Simulation summary

Task: estimate the DFT (r2SCAN) result for P occupying Al sites at a symmetric tilt boundary in CsCl-type RuAl (Σ = 5, boundary plane (310), tilt axis [001]) (1.18 solute atoms per nm²) (remark: not checked against measurements).
Answer: segregation energy from the same sort of site in bulk RuAl (negative if bound) (most stable site) -0.61 eV